First-principles data

- PbSb2O6 (lead metaantimonate) (P-31m, trigonal): r²SCAN unit-cell parameter a 5.318 Å, c 5.405 Å, theoretical density 6.857 g cm⁻³, mean nearest-neighbour (NN) spacing 2.062 Å, mean bond length at the Sb site for 6-fold coordination 1.998 Å; vs experimental value: a = 5.298, c = 5.375 Å (hexagonal, X-ray diffraction)
- MgIrP (P21/c), (010) surface, 10.3 Å film: r²SCAN+SOC D(E) averaged from about 0.2 eV below to about 0.2 eV above E_F 0.355 states/eV per atom
- Zr3C2 (zirconium carbide) (R-3m, rhombohedral), (11-20) face, 6.6 Å film: HSE vacuum work function 3.0 eV
- ordered Ba1.5Sr0.5SH2 (Cm, monoclinic): HSE computed electronic band gap 2.9 eV
- ordered Cd0.8Zn0.2S0.2Te0.8 (Imm2, orthorhombic): GGA-PBEsol polycrystalline shear wave velocity 1.680 km s⁻¹, θ_D^el 179.1 K
- TlCoF6 (thallium cobalt fluoride) (R-3, rhombohedral): vdW-DF-C09 D(E) averaged from about 0.4 eV below to about 0.4 eV above E_F 0.550 states/eV per atom, spin polarization near the Fermi level -80.54 %, highest spin magnetic moment among all atomic sites 2.997 μB
- Al2NP (110) surface (Pmc21, orthorhombic), 6.0 Å film: PET-OMAD-S+D3(BJ) (machine-learned potential) surface energy σ 1.3 J m⁻²
- Ag2BiO3 (Pnn2), Hg substituting for Ag (3-fold site), 1 in 8: MACE-MPA-0 (machine-learned potential) energy of substitution -0.3 eV